Computed values

crystal & symmetry & system & functional & remark & result & lab value \\
\hline
α-quartz O$_{2}$Si & - & - & r2SCAN+rVV10 & - & theoretical bandgap 6.36 eV & band gap = 9.0 eV (quartz, approximate) \\
Al3In2As3Sb2 & Cm & - & PET-MAD-S 1.6 (machine-learned potential) & - & ΔE$_{f}$ -0.38 eV per atom & - \\
tetragonal ordered Pb$_{2}$Si$_{0.5}$Ge$_{0.5}$ & P4/mmm & (101) facet, film 4.1 angstroms in thickness & PBE & - & E$_{surf}$ 0.39 J m-2 & - \\
BCaGeP & - & slab model of the (100) surface, thickness: approx. 8 Å, indexing: ordered cell & PBE & - & average DOS within approximately ±0.2 eV of the Fermi level 0.272 states/eV per atom & - \\
Ge₃SSeTe & P3m1 & 2D sheet, thickness of 3 layers & LDA & doubtful & work function φ 5.94 eV & - \\
triclinic ordered Al$_{0.5}$In$_{0.5}$Se & P1 & - & r2SCAN+D3(BJ) & - & average volume per atom 26.4 Å^3/atom & - \\
Si2N2O & Cmc21 & (010) surface, 11.1 Å film & PBEsol & - & conduction band minimum below the vacuum level 3.64 eV & - \\
HfSiO4 & F-43m & (110) surface, 11.7 Å film & PBEsol & - & conduction band minimum below the vacuum level 4.56 eV & - \\
rhombohedral MgN$_{2}$Sn & R3m & (11$\bar{2}$0) facet, film 6.8 angstroms in thickness & PBE+rVV10L & - & ionization potential 5.10 eV & - \\
CeIr2Si2 & Cmme & Ge substituting for Si (5-fold site), 1 in 12 & LDA & - & average DOS within approximately ±0.4 eV of the Fermi level 1.168 states/eV per atom; degree of spin polarisation around E$_{F}$ 11.78 %; maximum atom-resolved spin moment 0.177 μ_B & - \\
rhombohedral ordered Zr$_{0.5}$Ti$_{0.5}$N & R$\bar{3}$m & neutral Ti-on-Zr antisite (TiZr), 28-atom host supercell & PBE & - & average DOS within approximately ±0.4 eV of the Fermi level 0.409 states/eV per atom & - \\
rhombohedral Be$_{2}$IP & R3m & - & PBE+D3(BJ) & - & ΔE$_{f}$ -0.27 eV per atom & - \\